beta-trisilicon tetranitride (P6_3/m), Er incorporated on the Si sublattice by DD-RSH-CAM (remark: this charge state isn't settled) -> nearest-neighbour distance d_NN of Er (neighbour: N), charge +2 2.20 Å, erbium displacement from the lattice site in the +2 charge state 2.24 Å, nearest-neighbour distance d_NN of Er (neighbour: N), charge +1 2.19 Å, erbium displacement from the lattice site in the +1 charge state 2.09 Å, nearest-neighbour distance d_NN of Er (neighbour: N), charge 0 2.18 Å, erbium displacement from the lattice site in the 0 charge state 2.08 Å